First-principles data

compound, theory, remark, energy barrier for the surface reaction from the adsorbed initial state [eV]
the reaction Ni(EtCp)* → Ni* + (EtCp)* on Al-terminated Ni2Al3(10-11), RPBE//rev-vdW-DF2, the surface itself rearranges; DFT didn't follow the whole path, 2.00